At the r²SCAN level, V₃MoRu₂ (No. 123) shows a formation enthalpy of -0.3 eV atom⁻¹.
At the HSE level, Mg₂ScWO₆ (No. 12) shows a formation enthalpy of -2.6 eV atom⁻¹.
At the r²SCAN level, Ba₂Mn₄PbGe₃ (No. 38) (remark: doubtful: it relaxed to a cell whose proportions differ from the given one's by over 8%) shows a formation enthalpy of -0.4 eV atom⁻¹.
According to LDA, LiReCl₆ (No. 12) (remark: doubtful: it includes the strain energy of another functional's geometry) has a formation enthalpy of -1.0 eV atom⁻¹.
According to revTPSS, Cs₂Li₂SnO₄ (No. 12) (remark: doubtful: it includes the strain energy of another functional's geometry) has a formation enthalpy of -1.7 eV atom⁻¹.
At the WC level, CuInSSe (No. 9) (remark: doubtful: it includes the strain energy of another functional's geometry) shows a formation enthalpy of -0.5 eV atom⁻¹.
At the PET-MAD-S 1.6+D3(BJ) (machine-learned potential) level, In7AlAs8 (F-43m) shows a formation enthalpy of -0.4 eV atom⁻¹.
At the optPBE-vdW level, GaB₄As₄Sb (No. 44) shows a formation enthalpy of 0.1 eV atom⁻¹.
At the r2SCAN+SOC level, Sc₂WN₄ (No. 70) shows a formation enthalpy of -1.3 eV atom⁻¹.
At the GGA-PBEsol level, La₃ZnCd₂ (No. 123) shows a formation enthalpy of -0.3 eV atom⁻¹.
At the HSE level, SrCu2P (I-4m2) (remark: doubtful: it includes the strain energy of another functional's geometry) shows a formation enthalpy of -0.5 eV atom⁻¹.
According to PET-OMat-S (machine-learned potential), SrRuNiSi2 (I-4m2) has a formation enthalpy of -0.6 eV atom⁻¹.